Calculated properties

- (100) NiPtBe₂ surface (Fm3̄m, #225), no spin: DFT-PBE E_surf 2.07 J m-2
- (001) Ba₂CuNiN₂ surface (P2₁/m, #11): DFT-r2SCAN E_surf 1.09 J m-2
- LiSrPd4 (Cmmm), (130) surface: DFT (LDA) E_surf 1.30 J m-2
- (001) TlNi₂Se₂ surface (I4/mmm, #139), no spin: DFT-PBE E_surf 0.14 J m-2